Simulation summary

With PBEsol+DMFT, we obtain for LuMnAl in Imma a largest lasting moment of a d shell in the paramagnet of 2.272 μB and a largest instantaneous moment of a d shell of 2.861 μB.
Calculations on Y5Ti3N8 in R-3m (+0.8% uniaxial strain along [1-100]) with PBEsol+DMFT yield a largest lasting moment of a d shell in the paramagnet of 0.106 μB, a largest instantaneous moment of a d shell of 1.365 μB and a mass enhancement of the quasiparticles of 1.129.